First-principles data

ZnCd2Se3 (10-10) (space group No. 157), d_slab = 12.6 Å by PBEsol => γ_surf 0.30 J/m²